First-principles data

Formula	Symmetry	Case	Method	Remark	Result
Ga2NP	P-6m2	on the lattice of Al2NP	RPBE	doubtful	density of states within about 0.2 eV of the Fermi level 0.060 states/eV per atom
Ga2AlNBi2	I-4m2	-	r²SCAN	-	density of states within about 0.2 eV of the Fermi level 0.374 states/eV per atom
WMoN2	P3m1	-	GGA-PBE	-	density of states within about 0.2 eV of the Fermi level 0.649 states/eV per atom
TaHf2C3	Immm	on the lattice of TaTi2C3	GGA-PBE	-	density of states within about 0.2 eV of the Fermi level 0.212 states/eV per atom; Drude plasma energy (mean over directions) 6.061 eV; resistivity times mean free path, ρλ (mean over directions) 11.04 10⁻¹⁶ Ω m²
Cu4InBi	P-6m2	-	TPSS	-	density of states within about 0.2 eV of the Fermi level 0.315 states/eV per atom
Au	Fm-3m	at 4 GPa	GGA-PBE	-	density of states within about 0.2 eV of the Fermi level 0.269 states/eV per atom; mean Fermi velocity 14.01 10⁵ m/s
Si2GeSn	P3m1	+2.4% biaxial strain in the (11-20) plane, other dimensions held	GGA-PBEsol	-	density of states within about 0.2 eV of the Fermi level 0.213 states/eV per atom; energy relative to the unstrained cell 12.28 meV/atom; mean in-plane stress, positive in tension 3.387 GPa
W2Mo	Fmmm	+3% uniaxial strain along [100], other dimensions held	GGA-PBE	-	density of states within about 0.2 eV of the Fermi level 0.536 states/eV per atom; energy relative to the unstrained cell 20.31 meV/atom; uniaxial stress, positive in tension 13.19 GPa
MoVC2	Pmma	-	GGA-PBE	-	density of states within about 0.2 eV of the Fermi level 0.627 states/eV per atom
AsVTe4	Cmmm	at 0.5 GPa	GGA-PBEsol	-	density of states within about 0.2 eV of the Fermi level 0.866 states/eV per atom; spin polarisation near the Fermi level 37.08 %; largest spin moment on one atom 1.276 μB
ZrMoN2	R-3m	-	GGA-PBE	-	density of states within about 0.2 eV of the Fermi level 0.525 states/eV per atom; mean Fermi velocity 4.836 10⁵ m/s
CoNiGeSi	P21	-	rev-vdW-DF2	-	density of states within about 0.2 eV of the Fermi level 0.472 states/eV per atom